When the reaction Zr-O + NH3 → Zr-NH2 + H-O of one molecule with one Zr-O bond in Zr2Al2O7 with an amorphous structure (representative Zr–O bond of 2.02 Å, attacked Zr 7-coordinated by O, leaving O bonded to 1 Al and 2 Zr at 106° and 121° to the bond, reactant complex with the molecule alongside) is calculated with r²SCAN+rVV10 (remark: a learned potential made the glass; other bonds change too), the r(Zr_attacked–O_leaving) is 2.06 angstrom, the r(Zr_attacked–N_molecule) is 2.95 angstrom, the distance d(N–H) between the molecule's N and the H being transferred is 1.03 angstrom and the interatomic distance between the departing O and the migrating H is 1.80 angstrom.